We ran HSE06 hybrid DFT on polar orthorhombic (Pca21) HfO₂ with Ni on 9.38% of the cation sites and compensating vacancies on 4.69% of the O sites (σ = 0, Hf₂₉Ni₃O₆₁ SQS (one configuration), monodomain, direction 1 = longest axis, direction 3 = +P defined from the fluorite structure) (remark: not checked against measurements) and found that its C11 is 334 GPa, its C22 is 364 GPa, its C33 is 368 GPa, its C23 is 117 GPa, its C13 is 101 GPa and its C12 is 128 GPa.

We ran DFT (PBEsol) on wurtzite AlN with Be on 8.33% of the cation sites and Si on 8.33% of the cation sites (stress-free, one quasi-random Al40Be4Si4N48 cell, single domain) (remark: not checked against measurements) and found that its C11 is 382 GPa, its C12 is 134 GPa, its C13 is 106 GPa, its C33 is 349 GPa and its C44 is 113 GPa.

When polar orthorhombic (Pca21) Hf₀.₅Zr₀.₅O₂ with La on 6.25% of the cation sites and compensating vacancies on 1.56% of the O sites (σ = 0, Hf₁₅Zr₁₅La₂O₆₃ SQS (one configuration), monodomain, direction 1 = longest axis, direction 3 = +P defined from the fluorite structure) is calculated with HSE06 hybrid DFT (remark: not checked against measurements), the C11 is 328 GPa, the C22 is 374 GPa, the C33 is 377 GPa, the C23 is 124 GPa, the C13 is 98 GPa and the C12 is 126 GPa.

When Gd,Ti-codoped polar orthorhombic (Pca2_1) ZrO₂ with Gd on 6.25% and Ti on 3.12% of the cation sites and compensating vacancies on 1.56% of the O sites (σ = 0, Zr₂₉Gd₂TiO₆₃ SQS (one configuration), monodomain, direction 1 = longest axis, direction 3 = +P defined from the fluorite structure) is calculated with DFT-LDA (remark: not checked against measurements), the C11 is 373 GPa, the C22 is 383 GPa, the C33 is 377 GPa, the C23 is 137 GPa, the C13 is 131 GPa and the C12 is 160 GPa.

We ran r2SCAN+rVV10 on polar orthorhombic (Pca21) Hf₀.₅Zr₀.₅O₂ with Lu on 6.25% of the cation sites and compensating vacancies on 1.56% of the O sites ((001) layer strained biaxially by 0%, random alloy modelled by a single Hf₁₅Zr₁₅Lu₂O₆₃ SQS, no domain walls, long axis as 1 and polarization direction as 3, fluorite taken as the nonpolar reference) (remark: not checked against measurements) and found that its C11 is 379 GPa, its C22 is 390 GPa, its C33 is 386 GPa, its C23 is 130 GPa, its C13 is 118 GPa and its C12 is 152 GPa.

When AlN (wurtzite), Y content 16.7% of cation sites (single-domain (0001) epitaxial film, +3% biaxial strain, alloy modeled by one Al₄₀Y₈N₄₈ SQS) is calculated with DFT (PBEsol) (remark: not checked against measurements), the C11 is 267 GPa, the C12 is 108 GPa, the C13 is 109 GPa, the C33 is 213 GPa and the C44 is 104 GPa.

We ran r2SCAN meta-GGA on polar orthorhombic (Pca21) Hf₀.₅Zr₀.₅O₂ with Sc on 6.25% of the cation sites and compensating vacancies on 1.56% of the O sites ((001) layer strained biaxially by +2%, random alloy modelled by a single Hf₁₅Zr₁₅Sc₂O₆₃ SQS, no domain walls, long axis as 1 and polarization direction as 3, fluorite taken as the nonpolar reference) (remark: not checked against measurements) and found that its C11 is 225 GPa, its C22 is 358 GPa, its C33 is 356 GPa, its C23 is 107 GPa, its C13 is 63 GPa and its C12 is 65 GPa.

We ran HSE06 hybrid DFT on wurtzite GaN alloyed with Sr and Hf at 25% and 25% of the cation sites, respectively (σ = 0, monodomain, single SQS configuration, Ga₂₄Sr₁₂Hf₁₂N₄₈) (remark: not checked against measurements) and found that its C11 is 194 GPa, its C12 is 113 GPa, its C13 is 94 GPa, its C33 is 165 GPa and its C44 is 58 GPa.

When GaN (wurtzite), Nd content 8.33% of cation sites (σ = 0, monodomain, single SQS configuration, Ga₄₄Nd₄N₄₈) is calculated with r2SCAN+rVV10 (remark: not checked against measurements), the C11 is 312 GPa, the C12 is 133 GPa, the C13 is 106 GPa, the C33 is 338 GPa and the C44 is 82 GPa.

We ran DFT-LDA on wurtzite GaN with Ca on 8.33% of the cation sites and Si on 8.33% of the cation sites (stress-free, one quasi-random Ga40Ca4Si4N48 cell, single domain) (remark: not checked against measurements) and found that its C11 is 322 GPa, its C12 is 130 GPa, its C13 is 108 GPa, its C33 is 346 GPa and its C44 is 83 GPa.

When polar orthorhombic Hf₀.₂₅Zr₀.₇₅O₂ (space group Pca2₁) (σ = 0, Zr₂₄Hf₈O₆₄ SQS (one configuration), monodomain, direction 1 = longest axis, direction 3 = +P defined from the fluorite structure) is calculated with r2SCAN meta-GGA (remark: not checked against measurements), the C11 is 365 GPa, the C22 is 396 GPa, the C33 is 388 GPa, the C23 is 128 GPa, the C13 is 106 GPa and the C12 is 140 GPa.

We ran DFT-LDA on wurtzite AlN alloyed with Ca and Si at 16.7% and 16.7% of the cation sites, respectively (single-domain (0001) epitaxial film, +2% biaxial strain, alloy modeled by one Al₃₂Ca₈Si₈N₄₈ SQS) (remark: not checked against measurements) and found that its C11 is 281 GPa, its C12 is 111 GPa, its C13 is 105 GPa, its C33 is 255 GPa and its C44 is 97 GPa.

When polar orthorhombic (Pca21) Hf₀.₅Zr₀.₅O₂ with Lu on 12.5% of the cation sites and compensating vacancies on 3.12% of the O sites (σ = 0, Hf₁₄Zr₁₄Lu₄O₆₂ SQS (one configuration), monodomain, direction 1 = longest axis, direction 3 = +P defined from the fluorite structure) is calculated with HSE06 hybrid DFT (remark: not checked against measurements), the C11 is 323 GPa, the C22 is 391 GPa, the C33 is 395 GPa, the C23 is 131 GPa, the C13 is 101 GPa and the C12 is 133 GPa.

When wurtzite GaN alloyed with Mg and Sn at 8.33% and 8.33% of the cation sites, respectively (σ = 0, monodomain, single SQS configuration, Ga₄₀Mg₄Sn₄N₄₈) is calculated with DFT-LDA (remark: not checked against measurements), the C11 is 334 GPa, the C12 is 131 GPa, the C13 is 100 GPa, the C33 is 356 GPa and the C44 is 87 GPa.

When wurtzite GaN alloyed with Zn and Si at 16.7% and 16.7% of the cation sites, respectively (single-domain (0001) epitaxial film, 0% biaxial strain, alloy modeled by one Ga₃₂Zn₈Si₈N₄₈ SQS) is calculated with r2SCAN meta-GGA (remark: not checked against measurements), the C11 is 353 GPa, the C12 is 131 GPa, the C13 is 98 GPa, the C33 is 389 GPa and the C44 is 96 GPa.

When polar orthorhombic (Pca21) Hf₀.₅Zr₀.₅O₂ with Zn on 6.25% of the cation sites and compensating vacancies on 3.12% of the O sites (σ = 0, Hf₁₅Zr₁₅Zn₂O₆₂ SQS (one configuration), monodomain, direction 1 = longest axis, direction 3 = +P defined from the fluorite structure) is calculated with DFT-LDA (remark: not checked against measurements), the C11 is 359 GPa, the C22 is 381 GPa, the C33 is 388 GPa, the C23 is 137 GPa, the C13 is 123 GPa and the C12 is 153 GPa.